{"compound": "Ti3Y", "space_group": "P63/mmc, hexagonal", "method": "PET-OMat-S (machine-learned potential)", "mean atomic volume [Å3/atom]": 20.8}